With HSE06 on r²SCAN geometries, we obtain for an O atom (bonded to 3 In and 1 Zn; 2.70 Å from the defect) at an O vacancy holding one H (charge -1; as H on metal; the missing O was bonded to 2 In and 1 Zn; nearest metals In at 1.7 Å, In at 2.1 Å, Zn at 2.1 Å, In at 3.4 Å and In at 3.5 Å) in amorphous In-Ga-Zn-O (In:Ga:Zn = 4:2:3) (remark: such values missed their lab check; a learned potential made the glass; metals trap two of the electrons, and in HSE06 such forms are almost never as stable as charge +1) a ¹⁷O quadrupolar coupling constant C_Q of 1.76 MHz. Calculations on gaseous Sn(O)Me (name: methyloxotin) with ωB97M-V//ωB97X-D3(BJ) (remark: not checked against measurements; spin-contaminated) yield an IP_vert of 8.87 eV. Calculations on loss of one Cl atom from adsorbed SiCl₃F to the surface, forming SiCl₂F* and Cl*, on Si-terminated NiSi₂(111) with harmonic transition-state theory on r²SCAN+rVV10//rev-vdW-DF2 (remark: the same calculation in rev-vdW-DF2 missed its lab check on barriers) yield a log10 k_fwd (s⁻¹) at 200 °C of 3.1, a log10 k_fwd (s⁻¹) at 300 °C of 4.6, a log10 k_fwd (s⁻¹) at 400 °C of 5.7, a log10(k_rev/s⁻¹) at 300 °C, per site at unit coverages of -4.3 and a log10 of the probability of reaction per surface impingement from the gas at 300 °C of -8.3. Calculations on pyridine adsorbed on amorphous SiO2 with 4.1 OH per nm² (coverage 0.69 per nm², intact) with rev-vdW-DF2//r²SCAN+rVV10 (remark: the same calculation in r2SCAN+rVV10 missed its lab check; one small patch, and a learned potential made the glass; the surface is metastable, as it has a lower form) yield an adsorbate binding energy Eb (more negative = stronger binding) of -1.15 eV. With DFT-HSE06, we obtain for the B_Sc defect in bixbyite Sc₂O₃ (substitutional on Wyckoff letter d (multiplicity 24), surrounded by 6 oxygen atoms averaging 2.12 Å away) a minimum B–O interatomic distance in charge state +4 of 1.39 Å, a B displacement from the ideal lattice site, charge state +4 of 1.01 Å, a minimum B–O interatomic distance in charge state +2 of 1.45 Å, a B displacement from the ideal lattice site, charge state +2 of 0.78 Å, a minimum B–O interatomic distance in charge state 0 of 1.41 Å and a B displacement from the ideal lattice site, charge state 0 of 1.00 Å. With LAK on r²SCAN geometries, we obtain for an H atom (of a hydroxyl; nearest O at 1.022 and 1.55 Å; its O has Ga at 1.87 Å (which has 4 O), In at 2.14 Å (6 O)) at interstitial H (charge +1; as a hydroxyl; nearest metals Ga at 2.3 Å, Zn at 2.5 Å, Zn at 2.7 Å, In at 2.8 Å and In at 3.5 Å) in amorphous InGaZnO₄ generated with a cooling rate of 270 K/ps (remark: such values missed their lab check, which had only other elements; a learned potential made the glass; includes a lasting rearrangement of the glass) a ²H quadrupole coupling constant C_Q of 0.145 MHz and a ηQ of 0.13. With r²SCAN on r²SCAN+rVV10 geometries, we obtain for the Gd-for-Hf substitution at a (011)-plane 90° domain wall with head-to-tail polarization in the Pca2_1 phase of HfO₂ (domains related by the b/c axis swap (a,c,b), defect charge -1, position (0.5, 0.5, 0) in the non-polar parent unit cell, 74 Å² of wall per defect, wall motion without O leaving its cation tetrahedron) (remark: not checked against measurements; the periodic cell distorts the wall's potential step; the wall slides freely from some places; no true barrier, as the top lies below an end in this method; uncorrected for its images' field, which can attract the wall) an easier-direction activation barrier for a domain-wall step across the defect of -0.001 eV and an activation energy for the domain wall to step through the defect (harder direction) of 0.160 eV. Calculations on loss of one H atom from adsorbed CH₃CCH to the surface, forming CH₂CCH* and H*, on Si-terminated TaSi₂(101̄2) with harmonic transition-state theory on optB88-vdW//rev-vdW-DF2 (remark: the same calculation in rev-vdW-DF2 missed its lab check on barriers; the surface itself rearranges) yield a log10(k_rev/s⁻¹) at 300 °C, per site at unit coverages of 8.3. Calculations on the reaction SiHCl3 → SiHCl2* + Cl* (opening one of the surface's Si-Ge bonds) on Si₀.₅Ge₀.₅(100)-(2×1):Cl (1 Cl per dimer atom) (1.22 nm² periodic slab model) with r²SCAN+rVV10 (remark: one random arrangement of the alloy) yield a Si–Ge separation at the saddle point for the bond that forms of 2.78 Å, a Cl–Si separation at the saddle point for the bond that forms of 2.24 Å, a dTS(Si–Cl) of the bond cleaved in the reaction of 2.28 Å, a dTS(Ge–Si) of the bond cleaved in the reaction of 3.32 Å and a lower limit of the transition-state imaginary frequency of 128 cm-1. With transition-state theory on rev-vdW-DF2//r²SCAN+rVV10, we obtain for the reaction [C5H7O2]* + HfCp(NMe2)3 → NMe2* + [C5H7O2]Hf(C5H5)(NMe2)2* (HfCp(NMe2)3 = (cyclopentadienyl)tris(dimethylamido)hafnium) at a full inhibitor layer of acetylacetone (enol) (bound by Hacac → C5H7O2* + ½ H2; 2.7 per nm²) on clean W(110) (1.48 nm² supercell, gas pressure 10 Pa) (remark: not checked against measurements; from a constrained structure, not a true saddle; with estimated vibrations) a log10 of the rate constant from the adsorbed state in s⁻¹ at 250 °C of -36.1. Calculations on Zr on Al's site in wurtzite AlN (P63mc) with r²SCAN with HSE06 band edges (remark: this method missed its lab check) yield a highest thermodynamically stable charge state of 1 e and a lowest stable charge state of -1 e. Calculations on HF-induced Ge–N bond rupture in the oxidized germanium nitride surface model Ge(OH)₃-NHGe(OH)₃ under aqueous conditions (3 additional explicit water molecules, 1 M etchant, associative mechanism) with LC-ωPBE-D3(BJ)/SMD//B3LYP-D4 (remark: this method missed its lab check) yield a Gibbs free energy of the reactant complex relative to the separated reactants at 25 °C of 19.6 kJ mol⁻¹, a G(TS1) − G(separated reactants) for Ge–F bond formation with H transfer at 25 °C of 29.6 kJ mol⁻¹, a ΔG(INT1, adduct) at 25 °C relative to separated reactants of 21.3 kJ mol⁻¹, a ΔG‡(TS2, H transfer) measured from the separated reactants at 25 °C of 25.9 kJ mol⁻¹, a Gibbs free energy change from the separated reactants to the second intermediate, an adduct, at 25 °C of -14.6 kJ mol⁻¹ and a TS3 free energy vs. free reactants (Ge-N bond rupture, 25 °C) of 8.9 kJ mol⁻¹. Calculations on orthorhombic Pbcn HfO₂ (polar-phase (111) in-plane lattice, ε∥ = +3%, this phase in its lowest-energy epitaxial orientation) with HSE06 on r²SCAN+rVV10 geometries (remark: not checked against measurements) yield an energy referenced to the polar Pca21 film of -22.5 meV per formula unit. Calculations on a C atom (in C4H12NSi; bonded to 3 H and Si; one of 2 alike) of the adsorbed product of the step SiMe2(NMe2)2 → SiMe2(NMe2)* + NMe2* on bare TiN (100) substrate (θ = 0.86 nm⁻²) with r²SCAN on r²SCAN+rVV10 geometries (remark: the product may have lower forms) yield a ground-state Bader charge of C of -0.70 e and an initial-state C 1s CLS range over like atoms (max − min) of 0.20 eV. Calculations on S-substituted GaAs (F-43m, As-site dopant fraction 6.25%, dopant concentration 1.4×10²¹ cm⁻³) (neutral dopants on a regular lattice, r2SCAN cell of the dopant-free crystal, SOC off) with TASK on r²SCAN geometries (remark: not checked against measurements) yield a conduction valley offset ΔEL from the band edge (undoped host) of 0.340 eV and a doping-induced change in the conduction valley offset EL − Ec of 0.112 eV. With PBE0-D3(BJ)//ωB97X-D3(BJ), we obtain for the gas-phase dissociative ionization e⁻ + MgH(NHMe) → Mg(NHMe) + H⁺ + 2 e⁻ (remark: not checked against measurements) a minimum energy thermochemically required for the reaction at 0 K of 16.42 eV. Calculations on the reaction Ru(tmm)(CO)3 → C7H5O3Ru* + H* (by C-H scission; Ru(tmm)(CO)3 = tricarbonyl(trimethylenemethane)ruthenium) at a full inhibitor layer of ethanethiol (bound by EtSH → C2H5S* + ½ H2; 6.3 per nm²) on bare Ru(0001) (1.57 nm² cell) with optB88-vdW//r²SCAN+rVV10 (remark: not checked against measurements; the inhibitors move aside, over an unknown barrier) yield a final-state energy with products adsorbed, relative to reactants at infinite separation of 1.96 eV. Calculations on Cl-doped Σ9 (221)[11̄0] symmetric tilt grain boundary in bcc Mo (0.89 nm² per solute atom) with RPBE (remark: only its sign in r2SCAN was checked against measurements) yield a change in ideal work of separation per segregant atom, Rice-Wang thermodynamic model, segregant remaining at its as-fractured site (negative if embrittling) of -4.03 eV. With ωB97M-V/SMD//B3LYP-D4, we obtain for the first transition state in the aqueous cleavage of the Si-Si bond of SiH(OH)-SiH2 in the ring SiH(OH)(SiH2)3 (a cluster model of amorphous silicon) by HF (3 further explicit waters, etchant at 1 mol/L, associative path; at this point: Si-F forms and H transfer) a WBI of the Si–Si bond to the leaving group of 0.87, an IAO partial charge of the central Si of 0.79 e, an IAO atomic charge on the departing Si atom of 0.09 e and a Wiberg bond index (WBI) for the incipient Si–F bond of 0.17. With DFT-r2SCAN, we obtain for MoSi₂ (I4/mmm, No. 139) (C11b phase, sheared on the (110) plane in the [11̄1] direction with the other stresses relaxed, hydrostatic pressure fixed at 4 GPa, stress and strain measured from the hydrostatically loaded state) (remark: not checked against measurements) a τ_ideal (true shear stress, first peak) of 32.8 GPa and an engineering shear strain at peak shear stress of 24.5 %. With G₀W₀@r²SCAN + r²SCAN relaxation energies, we obtain for the P_O defect in rutile GeO₂ (remark: the host's gap may be too narrow; not converged with the cell's size; not checked against measurements) a (-/0) thermodynamic transition level above the valence band edge of 3.78 eV. With DFT-r2SCAN, we obtain for the Σ3 (111)[1-10] symmetric tilt grain boundary in CsCl-type NiAl (pulled along its normal at 0 K with the lateral lattice held, 32-site bicrystal 4.0 Å across at its narrowest with boundaries 14 Å apart, 450 eV cutoff, strain counted from the clean bicrystal's length) a distance between the Al-Ni neighbours that the load stretches most (at the highest stress) of 3.27 Å, a radius of the largest void, to the nearest nucleus (at the highest stress) of 2.3 Å and a largest lateral slip between neighbouring atoms (at the highest stress) of 0.0 Å. Calculations on CH3C(CH)NC(CH3)(O)O adsorbed on Cu(111) with RPBE//rev-vdW-DF2 (remark: the same calculation in rev-vdW-DF2 missed its lab check) yield a ΔEf [CH₄(g)/NH₃(g)/H₂O(g)/H₂(g) reference] of 9.65 eV. Calculations on the reaction Si-CH3 + HCl → Si-Cl + CH4 of one molecule with one Si-CH3 bond in methyl-terminated OSG (SiCOH) with Me/Si ≈ 0.33 (Si₃₀C₁₀O₅₅H₃₀ cell) (for one 1.84 Å Si–C bond selected for low transition-state energy, attacked Si coordinated by 3 O and 1 C, leaving C by 3 H and 1 Si, at 110°, 111° and 112° to the breaking bond) with r²SCAN+rVV10 (remark: this method missed its lab check on reaction energies; the glass is a bond-switching model) yield a G(products) − G(reactants) at 25 °C with the by-product in the gas phase and each gas at 1 bar of -0.94 eV, a G(products) − G(reactants) at 400 °C with the by-product in the gas phase and each gas at 1 bar of -0.90 eV and a G(products) − G(reactants) at 900 °C with the by-product in the gas phase and each gas at 1 bar of -0.83 eV. Calculations on the V_Ga defect in wurtzite GaN (P6₃mc, No. 186) (charge -1, spin 1, about Cs symmetry, nucleus: Ga with 4 N at 1.92 to 1.95 Å, 1.92 Å from the atom with the most spin, mean of 4 alike) with PBEsol on HSE06 geometries yield a CQ(⁶⁹Ga) of 11.6 MHz and an integrated spin magnetization in the atom's Voronoi volume of -0.002 electrons. With PBE0-D3(BJ)//ωB97X-D3(BJ), we obtain for the ionizing electron–Cd(OH)₂ collision in the gas phase that yields the Cd(OH) cation, a neutral OH fragment and 2 free electrons (remark: not checked against measurements) a minimum energy thermochemically required for the reaction at 0 K of 11.72 eV. With PBEsol (partly with r²SCAN force constants) + T-matrix and Boltzmann transport, we obtain for the Na_Si defect in 4H-SiC (P6₃mc, No. 186) (4H phase, k-type Si position, uncharged defect, 3 unpaired e⁻, mean over all directions) (remark: the same calculation in r2SCAN missed its lab check; leaves out scattering by the defect's spin or reorientation; the change in the bonds probably reaches beyond the atoms calculated; rough, as it's largely extrapolated to long waves; from a small supercell, whose images affect the defect strongly) a κ_lat(300 K) at a defect concentration of 1×10²¹ cm⁻³ of 62.1 W/m·K. Calculations on CaSnO₃ with the perovskite structure (space group Pnma, zero stress, pseudocubic axes with a ≤ b ≤ c) with DFT (LDA) (remark: the same calculation in r2SCAN+rVV10 missed its lab check) yield a frequency of the soft mode polarized along a of 107 cm-1, a soft-mode wavenumber along b of 194 cm-1, a c-axis soft-mode frequency of 194 cm-1, a fractional soft-mode contribution to ε_ion along a of 0.41, a relative weight of the soft mode in the phonon part of the permittivity (E ∥ b) of 0.20 and a c-axis soft-mode contribution normalized to the c-axis ionic dielectric constant of 0.20. With B3LYP-D4/C-PCM, we obtain for the third transition state in the aqueous cleavage of the Si-Ge bond of SiH2(OH)-Ge(SiH3)3 (a cluster model of SiGe) by F⁻ (3 further explicit waters, etchant at 1 mol/L, associative path; at this point: H transfer) a Si(central)–Ge(leaving) bond length of 4.126 Å and a magnitude of the imaginary frequency ν‡ of 1365 cm-1. With r²SCAN (VASP), we obtain for Sb on P's site at the coherent twin boundary on (111) in BP (F-43m) (a rotation twin, charge 0) a defect relaxation volume away from the fault, in the bulk-like region of 11.0 Å3. With LC-ωPBE-D3(BJ)/SMD//B3LYP-D4, we obtain for the aqueous cleavage of the Si-B bond of Si(OH)3-BH3⁻ (a cluster model of boron-doped silicon) by HF (3 further explicit waters, etchant at 1 mol/L, direct path with no adduct) (remark: this method missed its lab check) a maximum Gibbs energy rise from the reactants or any minimum to a later transition state at 25 °C of 75.2 kJ mol⁻¹ and a decadic logarithm of the Eyring–Polanyi rate per bond in s⁻¹ at 25 °C with etchant at 1 mol dm⁻³ of -0.4. Calculations on the gas-phase reaction Al(C2H5)2(hfac) → Al(C2H5)(hfac) + C2H5 (hfac: hexafluoroacetylacetonate) with ωB97M(2)//PBE0-D3(BJ) (remark: not checked against measurements) yield a reaction enthalpy at 298 K of 243.5 kJ mol⁻¹.